1. amorphous SiO₂ with a surface OH density of 4.1 nm⁻², etch step (*O)3Si(OH) + H2O(g) + H2O(g) → (*O)2Si(OH)2 + *OH + H2O(g) (H2O breaking the Si-O back bond, with a second H2O as the proton's relay), four-coordinate Si site, Si-O = 1.60/1.63/1.64/1.64 Å in the initial state, 1.64 Å bond dissociates, 1.45 nm² periodic cell: HSE06-D3(BJ)//r²SCAN+rVV10 (remark: one patch of a glass that a learned potential made; one site of one small amorphous model; the surface is metastable, as it has a lower form) calculated HOMO–LUMO gap of the thin slab before the step, including surface states 7.32 eV, slab HOMO energy vs. vacuum before the reaction step -9.09 eV, vacuum-aligned LUMO level of the starting slab -1.78 eV, calculated thin-slab bandgap (transition state, surface states included) 7.24 eV, calculated thin-slab band gap including surface states after the reaction step and removal of any gaseous product 7.30 eV, highest occupied energy level of the slab relative to vacuum after the reaction step and removal of any gaseous product -9.15 eV
2. Si(110), with one H on each top Si atom, etch step (*Si)SiCl3 + HCl(g) → *SiH + SiCl4(g) (HCl breaking the last Si-Si back bond; once the site has reacted with 2 HCl), 1.25 nm² cell: HSE06-D3(BJ)//r²SCAN+rVV10 (remark: its k-points omit Γ, so the gap may be too wide) calculated HOMO–LUMO gap of the thin slab before the step, including surface states 2.11 eV, slab HOMO energy vs. vacuum before the reaction step -6.04 eV, vacuum-aligned LUMO level of the starting slab -3.93 eV
3. 4H-SiC(0001), with one H on each top Si atom, reaction Si-H* + Si2Cl6 → Si-Si(SiCl3)Cl2* + HCl (ligand exchange on a hydrogen-ended surface; SiCl3 = trichlorosilyl), cell area 0.98 nm²: HSE06-D3(BJ)//r²SCAN+rVV10 (remark: on the hexagonally stacked one of this polytype's two terraces) calculated HOMO–LUMO gap of the thin slab before reaction (including surface states) 3.44 eV, slab HOMO energy vs. vacuum before reaction -6.52 eV, E_LUMO − E_vac of the slab before reaction -3.08 eV, calculated electronic gap of the thin slab model with its surface states in the TS structure 3.01 eV, calculated thin-slab band gap including surface states after the reaction and removal of any gaseous product 3.41 eV, highest occupied level of the slab relative to the vacuum level after the reaction and removal of any gaseous product -7.12 eV
4. non-crystalline Si₃N₄ with surface concentrations [NH₂] = 4.3 nm⁻² and [NH] = 4.3 nm⁻², etch step (*N)2SiF2 + HCl(g) → (*N)SiClF2 + *NH (HCl breaking the Si-N back bond; once the site has reacted with 1 HF), at the Si atom initially bonded to two F (1.59, 1.61 Å) and two N (1.73, 1.75 Å), 1.73 Å bond cleaved, 1.16 nm² surface cell: HSE06-D3(BJ)//r²SCAN+rVV10 (remark: its edge-sharing tetrahedra may be unusually reactive; one patch of a glass that a learned potential made; one site of one small amorphous model; the surface is metastable, as it has a lower form) calculated thin-slab energy gap with the products still on the surface, taking surface states into account 4.71 eV